First-principles data

We ran PET-OMat-S (machine-learned potential) on Mn13Sn3 in #221 and found that its compression modulus is 69 GPa.
We ran PBEsol on La2MnIr3P4 in P-4m2 and found that its compression modulus is 181 GPa.
When Mg4Te2I3Br in #8 is calculated with HSE06+D3(BJ), the compression modulus is 28 GPa.
We ran SevenNet-0 (machine-learned potential) on Ti2NiAl2 in #160 and found that its compression modulus is 114 GPa.
When Nb6FePd in #200 is calculated with PET-OMat-S (machine-learned potential), the compression modulus is 187 GPa.
When MgTaAu6 in #123 is calculated with HSE06, the compression modulus is 140 GPa.
We ran HSE06 on Y6Ga3O2 in I4/mmm and found that its compression modulus is 76 GPa.
When MnFe5In4 in #123 is calculated with PET-OMat-S (machine-learned potential), the compression modulus is 84 GPa.